DFT results

hafnon (hafnium silicate), Bi_Hf, charge 0, spin 1/2, about D2d symmetry, nucleus: O with 1 Si at 1.63 Å, 1 Hf at 2.20 Å and 1 Bi at 2.21 Å, 2.21 Å from the atom with the most spin, mean of 4 alike; hybrid DFT (HSE06); p-projected spin magnetization within the atom's PAW sphere 0.085 electrons
monoclinic zirconia (#14), (Y_Zr–Hᵢ) defect complex, charge +1, spin 1/2, about C1 symmetry, nucleus: O with 2 Zr at 2.08 to 2.13 Å, 1 O at 2.31 Å and 1 Y at 2.47 Å, with the most spin; hybrid DFT (HSE06) (remark: a lower, rearranged state exists); p-projected spin magnetization within the atom's PAW sphere 0.445 electrons